DFT results

Task: estimate the r²SCAN ΔSCF on r²SCAN+rVV10 geometries result for a surface Hf atom (bonded to 6 O, and to C of the adsorbate; 1.6 Å below the adsorbate-free surface's top heavy atom) beside intact adsorbed hexafluorobutadiene on OH-terminated m-HfO₂(1̄11) (terminal OH: 2.3 nm⁻², bridging OH: 2.3 nm⁻²) (coverage 0.76 per nm²) (remark: its lab check passed, but had no case like this; a bond of the surface opens; less sure for a transition metal in a compound).
Answer: ΔEB(Hf 4f7/2) relative to the substrate line -0.30 eV, initial-state contribution to the Hf 4f7/2 core-level shift relative to the substrate peak -0.30 eV and Hf 4f7/2 XPS shift due to final-state effects, measured from the substrate's own peak 0.00 eV

Task: estimate the HSE06 at r²SCAN's lattice result for the (C_Si + Hf_Si) complex in beta-Si₃N₄ (charge 0, C1 but nearly Cs symmetry).
Answer: shortest C–N bond length at the defect 1.347 Å

Q: What does rev-vdW-DF2 give for an ordered monolayer of the thiol C12H23F3S (R-SH → RS* + ½ H2, R = 12,12,12-trifluorododecyl) on clean Ru(0001) single-crystal surface (3.97 molecules per nm², 1 per cell) (remark: this kind of calculation missed its lab check; such changes were mostly too negative)?
A: The WF shift vs. uncoated substrate is -0.88 eV.

Task: estimate the RPBE on r²SCAN+rVV10 geometries result for a single Hf atom on unsupported monolayer hexagonal BN with a six-atom ring hole passivated by 6 H, one per rim atom (remark: not checked against measurements; a trap on the path costs more to leave; assumes that the spin changes freely).
Answer: through-sheet diffusion barrier from where the atom lands 0.30 eV

Task: estimate the PBE0-D3(BJ)//ωB97X-D3(BJ) result for dissociative attachment of an electron to the isolated 1:1 tetrahydrofuran adduct of AlBr₃ to give the AlBr₃⁻ anion and free THF (thf: tetrahydrofuran) (remark: not checked against measurements).
Answer: thermodynamic threshold (T = 0 K) -0.11 eV

Q: What does PBEsol ΔSCF on HSE06+D3(BJ) geometries give for an O atom (bonded to 2 Si at 1.62 to 1.63 Å with an angle of 133°; 7.9 Å into the amorphous SiO2 from the interface) in a stack of amorphous SiO2 on monolayer MoS2 (remark: atoms' shifts narrowly missed their lab check; one small model of the interface)?
A: The ΔBE(O 1s) vs. the amorphous SiO₂ interior mean is -0.02 eV, the O 1s BE shift due to initial-state effects, relative to the average BE inside the a-SiO₂ layer is -0.01 eV and the O 1s binding-energy shift due to final-state effects (reference: average line inside the amorphous SiO₂ film) is -0.01 eV.

Q: What does CCSD(T)//ωB97X-D3(BJ) give for the electron-induced dipolar dissociation of gaseous GeF(NH₂)₂ into GeF(NH₂)⁺ and NH₂⁻ (remark: not checked against measurements)?
A: The thermodynamic threshold (T = 0 K) is 10.37 eV.

Q: What does r²SCAN+rVV10 give for a top Ga atom (originally bonded to 3 F and 2 O) carrying 1 SCH3 (the surface has 1 F fewer) on fluorinated β-Ga₂O₃(010), θ(F) = 11.6 nm⁻² (1.37 nm² cell) (remark: the surface is metastable, as it has a lower form)?
A: The Bader atomic charge of Ga is 1.91 e, the total ligand charge by Bader partitioning is -0.24 e, the outward relaxation of the Ga atom is 0.06 Å, the minimum bond length of the Ga atom to the surface is 1.85 Å and the remaining surface coordination of the Ga atom, ligands excluded is 4.